formula	system	method	remark	result
amorphous Si3N4 with 4.3 NH2 and 4.3 NH per nm²	reaction N-H* + SiH3(NiPr2) → N-SiH3* + HNiPr2 (first ligand exchange), calculated in a cell of 1.16 square nanometers	r2SCAN+rVV10	one patch of a glass that a learned potential made	change in zero-point energy from the adsorbed initial state to the transition state -0.12 eV; ZPE(TS) − ZPE(separated reactants) -0.10 eV; ZPE(adsorbed pre-reaction complex) − ZPE(separated reactants) 0.02 eV
Ge(111) covered by 1 ML H (one per top Ge atom)	etch step (*Ge)2GeI2 + I2(g) → (*Ge)GeI3 + *GeI (I2 breaking the Ge-Ge back bond; once the site has reacted with 1 HI), simulation cell with a 1.25 nm² cross-section parallel to the surface	r2SCAN+rVV10	other bonds change too	ZPE(TS) − ZPE(adsorbed state) -0.03 eV; zero-point vibrational energy correction to the TS energy, with separated reactants as the zero of energy -0.01 eV